Simulation summary

1. Tl₂SnAs₂Se₆ (P3̄): HSE06 with spin-orbit coupling where it matters electron band mass 0.36 mₑ
2. La₂GaN₃ (C2/c): r²SCAN, without spin-orbit coupling, over all directions electron band mass 1.17 mₑ
3. Ag₂HgGeS₄ (Pc), carriers: electrons: HSE06 with spin-orbit coupling where it matters, over all directions electron band mass 0.17 mₑ
4. 2H-SnS2 (P-3m1): r²SCAN+rVV10, without spin-orbit coupling, over all directions electron band mass 0.46 mₑ
5. Si₂Se (Cmcm): HSE06 with spin-orbit coupling where it matters, over all directions electron band mass 0.32 mₑ
6. Ba₂PrInSe₅ (Cmc2₁): HSE06 with spin-orbit coupling where it matters (remark: without spin-orbit coupling) electron band mass 0.25 mₑ
7. Mg₂NbN₃ (C2/c): r2SCAN electron band mass 0.67 mₑ
8. AgZn3GaS5 (P1): HSE06 with spin-orbit coupling where it matters, over all directions electron band mass 0.21 mₑ